Calculated properties

Within DFT (PBE), a neutral O interstitial in C in I41/amd (under -1% of biaxial strain in the (001) plane, 32-atom cell, from the pure elements) (remark: doubtful: it includes the strain energy of another functional's geometry) is found to have an E_form of 9.14 eV.

A neutral vacancy on the S sublattice (V_S) in W2SSe3 in P3m1 (24-atom cell, from the pure elements) was studied in SevenNet-0+D3(BJ) (machine-learned potential), where its E_form equals 3.60 eV.

Within SevenNet-0 (machine-learned potential), a neutral vacancy on the C sublattice (V_C) (next to 3 Ta and 3 W) in Ta3WC2 in P3m1 (24-atom cell, from the pure elements) is found to have an E_form of 0.88 eV.

Within PET-OMat-S (machine-learned potential), a neutral vacancy on the C sublattice (V_C) in Y3C2I in P-3m1 (24-atom cell, from the pure elements) is found to have an E_form of 1.33 eV.